DFT results

PET-OMat-S (machine-learned potential) run on Ge₅Se₄Te (Immm, orthorhombic) (remark: without LO-TO splitting) finished: highest Γ-point phonon frequency = 163 cm⁻¹
MACE-MPA-0 (machine-learned potential) run on Sc4ZrAg (P4/mmm), +2.4% biaxial strain in the (001) plane finished: atomic volume = 24 Å³/atom
DFT (LDA) run on BaMoF6 (R-3) finished: spin polarisation near the Fermi level = 100 %, largest single-site spin moment (m_max) = 1.613 μB
TASK run on Sr3TiFe2O9 (P4/mmm), +1.6% uniaxial strain along [110] finished: magnetic moment = 0.5 μB per atom